Computed values

r2SCAN with the coupling to phonons run on Sc2In2N in R-3m finished: Sommerfeld constant from r2SCAN with any spin-orbit coupling correction included = 9.84 mJ/(mol K²)